Simulation summary

[Cr(C₂H₃O₂)(H₂O)₅]²⁺ in aqueous solution, octahedral, quartet, ligand bound by 1 carboxyl O; ligand, in any protonation state: acetate by ωB97M-V/SMD//B3LYP-D4 with no outer waters → Wiberg bond order from Cr to the ligand's carboxyl O 0.50, lowest Wiberg bond order from Cr to water 0.30, highest Wiberg bond order from Cr to water 0.40